Computed values

monoclinic N2 O1 Zr2 (100) (space group C2/m, #12) (t_film = 15.6 Å) was studied in DFT-PBEsol, where its ionization potential equals 3.83 eV.
A (001) film of NaP (about 10 Å thick, with Cs for the outermost Na) was studied in vdW-DF, where its ionization potential equals 0.90 eV.